r2SCAN predicts that a (100) slab of GdRuSi (#129) (thickness t = 10.4 Å) has a computed energy gap of 0.0 eV.

PBEsol predicts that a (110) slab of FeCoPt4Ni4 (#99) (thickness t = 5.6 Å) has a computed energy gap of 0.0 eV.

HISS predicts that a (111) slab of Sc6In2N (#225) (thickness t = 10.3 Å) has a computed energy gap of 0.0 eV.

HSE06 predicts that a (110) slab of HfZr2NbN4 (#123) (thickness t = 4.5 Å) has a computed energy gap of 0.0 eV.

HSE06 gives the (11-20) surface of NiAgCu2In2 (P3m1) (6.6 Å film) a computed energy gap of 0.0 eV.

HSE06 gives a thin (100)-oriented layer of PdNiP (≈14-Å-thick layer with the outermost Ni substituted by Co, indices in the ordered crystal's lattice basis) a computed energy gap of 0.0 eV.

LDA gives a thin (110)-oriented layer of IrCoCuAl (thickness ≈ 8 Å) a computed energy gap of 0.0 eV.

PBEsol gives Ba2SrMnS5O (#107) a computed energy gap of 0.0 eV.

HSE06 predicts that the (100) surface of Y3Ni2Si2 (Immm) (10.0 Å film) has a computed energy gap of 0.0 eV.

HSE06 gives RbSrSb (#129) a computed energy gap of 1.8 eV.

HSE06 gives BaPbTiSnO6 (#47) a computed energy gap of 3.8 eV.

r2SCAN gives Co4Pt4Ni (#139) a computed energy gap of 0.0 eV.

HSE06 predicts that a (001) slab of LaPd2Au (#51) (thickness t = 13.7 Å) has a computed energy gap of 0.0 eV.

PBEsol gives BaSn2O3 (Imma) a computed energy gap of 0.6 eV.

HSE06 predicts that a (10-10) slab of W2Fe3Si (#194) (thickness t = 12.2 Å) has a computed energy gap of 0.0 eV.

HSE06 gives a (11-20) slab of BaCuZn2 (#166) (thickness t = 6.4 Å) a computed energy gap of 0.0 eV.

r²SCAN+SOC gives the (10-10) surface of Mg3Y3Au2Ga (P-62m) (6.6 Å film) a computed energy gap of 0.0 eV.

LDA predicts that a (10-11) slab of GeSb2Te4 (#166) (thickness t = 3.7 Å) has a computed energy gap of 0.0 eV.

HSE06 gives Ag2SiTe3 (#9) a computed energy gap of 1.1 eV.

WC predicts that InAu3 (#225) has a computed energy gap of 0.0 eV.

HSE06+D3 gives a free-standing 2D crystal of ordered SnS1.5Te0.5 (#12) (layer count 2) a computed energy gap of 1.3 eV.

r2SCAN predicts that AlB2-type HfB2 has a computed energy gap of 0.0 eV. Experimentally, HfB2 (P6/mmm) has a band gap of 0 eV (a metal, no gap).

r2SCAN predicts that HfZr2 (#191) has a computed energy gap of 0.0 eV. In the lab, HfZr2 (phase not stated) shows a band gap of 0 eV (a metal, no gap).

HSE06 gives the (100) surface of Ag2Zn3Ga2 (C2/m) (17.3 Å film) a computed energy gap of 0.0 eV.